DFT results

[Boltzmann equation in the hybrid HSE06] MgNi₂F₆ (P3̄1m), temperature: 300 (remark: without scattering by spins): orientationally averaged κ_ph at T = 300 K from the BTE with HSE06 force constants = 9.41 W/m·K, smallest eigenvalue of κ_lat (HSE06, phonon BTE, T = 300 K) = 7.93 W/m·K, ratio of largest to smallest principal lattice thermal conductivity at 300 K from the phonon Boltzmann equation at the HSE06 level = 1.28
[Boltzmann equation in the hybrid HSE06] CeTh₃O₈ (R3̄m), temperature: 300: orientationally averaged κ_ph at T = 300 K from the BTE with HSE06 force constants = 9.24 W/m·K, smallest eigenvalue of κ_lat (HSE06, phonon BTE, T = 300 K) = 8.93 W/m·K, ratio of largest to smallest principal lattice thermal conductivity at 300 K from the phonon Boltzmann equation at the HSE06 level = 1.05, mean frequency-normalised phonon linewidth at 300 K from HSE06 Boltzmann transport = 2.40 %, coherence fraction κ_C/κ_L at 300 K (HSE06, BTE) = 9.92 %
[Boltzmann equation in the hybrid HSE06] AgCdInSe₃ (Cm), temperature: 300: orientationally averaged κ_ph at T = 300 K from the BTE with HSE06 force constants = 1.94 W/m·K, smallest eigenvalue of κ_lat (HSE06, phonon BTE, T = 300 K) = 1.79 W/m·K, ratio of largest to smallest principal lattice thermal conductivity at 300 K from the phonon Boltzmann equation at the HSE06 level = 1.17, mean frequency-normalised phonon linewidth at 300 K from HSE06 Boltzmann transport = 4.42 %, coherence fraction κ_C/κ_L at 300 K (HSE06, BTE) = 4.41 %
[Boltzmann equation in the hybrid HSE06] Cr₂SnTeO₈ (Cmmm), temperature: 300 (remark: without scattering by spins): orientationally averaged κ_ph at T = 300 K from the BTE with HSE06 force constants = 37.55 W/m·K, smallest eigenvalue of κ_lat (HSE06, phonon BTE, T = 300 K) = 26.38 W/m·K, ratio of largest to smallest principal lattice thermal conductivity at 300 K from the phonon Boltzmann equation at the HSE06 level = 1.90
[Boltzmann equation in the hybrid HSE06] ZrVF₆ (Fm3̄m), temperature: 300 (remark: without scattering by spins): orientationally averaged κ_ph at T = 300 K from the BTE with HSE06 force constants = 4.91 W/m·K, smallest eigenvalue of κ_lat (HSE06, phonon BTE, T = 300 K) = 4.91 W/m·K, ratio of largest to smallest principal lattice thermal conductivity at 300 K from the phonon Boltzmann equation at the HSE06 level = 1.00
[Boltzmann equation in the hybrid HSE06] Ba₂ZnSb₂ (Ibam), temperature: 300: orientationally averaged κ_ph at T = 300 K from the BTE with HSE06 force constants = 1.34 W/m·K, smallest eigenvalue of κ_lat (HSE06, phonon BTE, T = 300 K) = 1.12 W/m·K, ratio of largest to smallest principal lattice thermal conductivity at 300 K from the phonon Boltzmann equation at the HSE06 level = 1.38, mean frequency-normalised phonon linewidth at 300 K from HSE06 Boltzmann transport = 1.99 %, coherence fraction κ_C/κ_L at 300 K (HSE06, BTE) = 7.40 %
[Boltzmann equation in the hybrid HSE06] CuBe₂GaTe₄ (I4̄2m), temperature: 300: orientationally averaged κ_ph at T = 300 K from the BTE with HSE06 force constants = 18.71 W/m·K, smallest eigenvalue of κ_lat (HSE06, phonon BTE, T = 300 K) = 16.90 W/m·K, ratio of largest to smallest principal lattice thermal conductivity at 300 K from the phonon Boltzmann equation at the HSE06 level = 1.16, mean frequency-normalised phonon linewidth at 300 K from HSE06 Boltzmann transport = 0.70 %, coherence fraction κ_C/κ_L at 300 K (HSE06, BTE) = 0.41 %
[Boltzmann equation in the hybrid HSE06] NiPtF₆ (R3̄), temperature: 300 (remark: without scattering by spins): orientationally averaged κ_ph at T = 300 K from the BTE with HSE06 force constants = 9.57 W/m·K, smallest eigenvalue of κ_lat (HSE06, phonon BTE, T = 300 K) = 8.29 W/m·K, ratio of largest to smallest principal lattice thermal conductivity at 300 K from the phonon Boltzmann equation at the HSE06 level = 1.46
[Boltzmann equation in the hybrid HSE06] Ag2CdSnSe3S (Pc), temperature: 300: orientationally averaged κ_ph at T = 300 K from the BTE with HSE06 force constants = 1.01 W/m·K, smallest eigenvalue of κ_lat (HSE06, phonon BTE, T = 300 K) = 0.94 W/m·K, ratio of largest to smallest principal lattice thermal conductivity at 300 K from the phonon Boltzmann equation at the HSE06 level = 1.18, mean frequency-normalised phonon linewidth at 300 K from HSE06 Boltzmann transport = 5.82 %, coherence fraction κ_C/κ_L at 300 K (HSE06, BTE) = 10.48 %
[Boltzmann equation in the hybrid HSE06] zinc-blende beryllium selenide (F4̄3m), temperature: 300: orientationally averaged κ_ph at T = 300 K from the BTE with HSE06 force constants = 109.45 W/m·K, smallest eigenvalue of κ_lat (HSE06, phonon BTE, T = 300 K) = 109.45 W/m·K, ratio of largest to smallest principal lattice thermal conductivity at 300 K from the phonon Boltzmann equation at the HSE06 level = 1.00, mean frequency-normalised phonon linewidth at 300 K from HSE06 Boltzmann transport = 0.20 %, coherence fraction κ_C/κ_L at 300 K (HSE06, BTE) = 0.00 %
[Boltzmann equation in the hybrid HSE06+D3] AlSiSe3 (R-3), temperature: 300, grain: 20 (remark: relaxed again to a c axis 7% shorter than its try's): orientationally averaged κ_ph at T = 300 K from the BTE with HSE06 force constants = 10.28 W/m·K, smallest eigenvalue of κ_lat (HSE06, phonon BTE, T = 300 K) = 2.44 W/m·K, ratio of largest to smallest principal lattice thermal conductivity at 300 K from the phonon Boltzmann equation at the HSE06 level = 5.83, mean frequency-normalised phonon linewidth at 300 K from HSE06 Boltzmann transport = 1.33 %, coherence fraction κ_C/κ_L at 300 K (HSE06, BTE) = 1.72 %, κ_l,avg (HSE06, T = 300 K, grain size 20 nm) = 3.21 W/m·K
[Boltzmann equation in the hybrid HSE06] monazite-type bismuth orthophosphate, temperature: 300: orientationally averaged κ_ph at T = 300 K from the BTE with HSE06 force constants = 1.22 W/m·K, smallest eigenvalue of κ_lat (HSE06, phonon BTE, T = 300 K) = 1.02 W/m·K, ratio of largest to smallest principal lattice thermal conductivity at 300 K from the phonon Boltzmann equation at the HSE06 level = 1.49, mean frequency-normalised phonon linewidth at 300 K from HSE06 Boltzmann transport = 5.56 %, coherence fraction κ_C/κ_L at 300 K (HSE06, BTE) = 36.65 %
[Boltzmann equation in the hybrid HSE06] monoclinic perovskite bismuth manganese trioxide (C2/c), temperature: 300 (remark: without scattering by spins): orientationally averaged κ_ph at T = 300 K from the BTE with HSE06 force constants = 2.36 W/m·K, smallest eigenvalue of κ_lat (HSE06, phonon BTE, T = 300 K) = 2.00 W/m·K, ratio of largest to smallest principal lattice thermal conductivity at 300 K from the phonon Boltzmann equation at the HSE06 level = 1.49
[Boltzmann equation in the hybrid HSE06+D3] YTeBr (Pmmn), temperature: 300: orientationally averaged κ_ph at T = 300 K from the BTE with HSE06 force constants = 4.03 W/m·K, smallest eigenvalue of κ_lat (HSE06, phonon BTE, T = 300 K) = 1.15 W/m·K, ratio of largest to smallest principal lattice thermal conductivity at 300 K from the phonon Boltzmann equation at the HSE06 level = 4.90, mean frequency-normalised phonon linewidth at 300 K from HSE06 Boltzmann transport = 1.80 %, coherence fraction κ_C/κ_L at 300 K (HSE06, BTE) = 2.00 %
[Boltzmann equation in the hybrid HSE06] AgCuHgGeTe₄ (I4̄), temperature: 300: orientationally averaged κ_ph at T = 300 K from the BTE with HSE06 force constants = 1.37 W/m·K, smallest eigenvalue of κ_lat (HSE06, phonon BTE, T = 300 K) = 1.36 W/m·K, ratio of largest to smallest principal lattice thermal conductivity at 300 K from the phonon Boltzmann equation at the HSE06 level = 1.03, mean relative phonon linewidth at 300 K (HSE06) = 4.2 %, relative coherence contribution to the lattice thermal conductivity at 300 K (HSE06) = 5.60 %
[Boltzmann equation in the hybrid HSE06] ZnInAsSe (Pmn21), temperature: 300, grain: 20: orientationally averaged κ_ph at T = 300 K from the BTE with HSE06 force constants = 10.19 W/m·K, smallest eigenvalue of κ_lat (HSE06, phonon BTE, T = 300 K) = 9.77 W/m·K, ratio of largest to smallest principal lattice thermal conductivity at 300 K from the phonon Boltzmann equation at the HSE06 level = 1.07, mean frequency-normalised phonon linewidth at 300 K from HSE06 Boltzmann transport = 1.16 %, coherence fraction κ_C/κ_L at 300 K (HSE06, BTE) = 0.86 %, κ_l,avg (HSE06, T = 300 K, grain size 20 nm) = 2.36 W/m·K
[Boltzmann equation in the hybrid HSE06] CaCdZn2Se4 (I-42m), temperature: 300: orientationally averaged κ_ph at T = 300 K from the BTE with HSE06 force constants = 3.55 W/m·K, smallest eigenvalue of κ_lat (HSE06, phonon BTE, T = 300 K) = 3.04 W/m·K, ratio of largest to smallest principal lattice thermal conductivity at 300 K from the phonon Boltzmann equation at the HSE06 level = 1.25, mean frequency-normalised phonon linewidth at 300 K from HSE06 Boltzmann transport = 1.56 %, coherence fraction κ_C/κ_L at 300 K (HSE06, BTE) = 3.65 %
[Boltzmann equation in the hybrid HSE06] ScSe₂ (C2/m), temperature: 300: orientationally averaged κ_ph at T = 300 K from the BTE with HSE06 force constants = 5.91 W/m·K, smallest eigenvalue of κ_lat (HSE06, phonon BTE, T = 300 K) = 2.68 W/m·K, ratio of largest to smallest principal lattice thermal conductivity at 300 K from the phonon Boltzmann equation at the HSE06 level = 3.04, mean frequency-normalised phonon linewidth at 300 K from HSE06 Boltzmann transport = 1.54 %, coherence fraction κ_C/κ_L at 300 K (HSE06, BTE) = 2.10 %
[Boltzmann equation in the hybrid HSE06] cupric chromite (CuCr₂O₄) (I4₁/amd), temperature: 300 (remark: without scattering by spins): orientationally averaged κ_ph at T = 300 K from the BTE with HSE06 force constants = 7.12 W/m·K, smallest eigenvalue of κ_lat (HSE06, phonon BTE, T = 300 K) = 6.05 W/m·K, ratio of largest to smallest principal lattice thermal conductivity at 300 K from the phonon Boltzmann equation at the HSE06 level = 1.27
[Boltzmann equation in the hybrid HSE06] CaV2O6 (C2/m), temperature: 300 (remark: relaxed again to an a axis 10% longer than its try's): orientationally averaged κ_ph at T = 300 K from the BTE with HSE06 force constants = 3.57 W/m·K, smallest eigenvalue of κ_lat (HSE06, phonon BTE, T = 300 K) = 1.77 W/m·K, ratio of largest to smallest principal lattice thermal conductivity at 300 K from the phonon Boltzmann equation at the HSE06 level = 3.33, mean frequency-normalised phonon linewidth at 300 K from HSE06 Boltzmann transport = 3.79 %, coherence fraction κ_C/κ_L at 300 K (HSE06, BTE) = 11.73 %
[Boltzmann equation in the hybrid HSE06] Cu2HgGeTe2S2 (C2), temperature: 300: orientationally averaged κ_ph at T = 300 K from the BTE with HSE06 force constants = 1.63 W/m·K, smallest eigenvalue of κ_lat (HSE06, phonon BTE, T = 300 K) = 1.42 W/m·K, ratio of largest to smallest principal lattice thermal conductivity at 300 K from the phonon Boltzmann equation at the HSE06 level = 1.31, mean frequency-normalised phonon linewidth at 300 K from HSE06 Boltzmann transport = 3.17 %, coherence fraction κ_C/κ_L at 300 K (HSE06, BTE) = 4.83 %
[Boltzmann equation in the hybrid HSE06+D3] Sb₂TeSe₂ (R3m), temperature: 300: orientationally averaged κ_ph at T = 300 K from the BTE with HSE06 force constants = 1.43 W/m·K, smallest eigenvalue of κ_lat (HSE06, phonon BTE, T = 300 K) = 0.85 W/m·K, ratio of largest to smallest principal lattice thermal conductivity at 300 K from the phonon Boltzmann equation at the HSE06 level = 2.03, mean frequency-normalised phonon linewidth at 300 K from HSE06 Boltzmann transport = 4.56 %, coherence fraction κ_C/κ_L at 300 K (HSE06, BTE) = 14.82 %
[Boltzmann equation in the hybrid HSE06] chalcopyrite AgGaS2 (I-42d), temperature: 300: orientationally averaged κ_ph at T = 300 K from the BTE with HSE06 force constants = 1.49 W/m·K, smallest eigenvalue of κ_lat (HSE06, phonon BTE, T = 300 K) = 1.37 W/m·K, ratio of largest to smallest principal lattice thermal conductivity at 300 K from the phonon Boltzmann equation at the HSE06 level = 1.12, mean frequency-normalised phonon linewidth at 300 K from HSE06 Boltzmann transport = 3.50 %, coherence fraction κ_C/κ_L at 300 K (HSE06, BTE) = 8.00 %; vs measured: thermal conductivity 0.015 W/(cm K) (chalcopyrite)
[Boltzmann equation in the hybrid HSE06] orthorhombic MgGeN2 (Pna21), temperature: 300: orientationally averaged κ_ph at T = 300 K from the BTE with HSE06 force constants = 66.93 W/m·K, smallest eigenvalue of κ_lat (HSE06, phonon BTE, T = 300 K) = 64.09 W/m·K, ratio of largest to smallest principal lattice thermal conductivity at 300 K from the phonon Boltzmann equation at the HSE06 level = 1.08, mean frequency-normalised phonon linewidth at 300 K from HSE06 Boltzmann transport = 0.40 %, coherence fraction κ_C/κ_L at 300 K (HSE06, BTE) = 0.00 %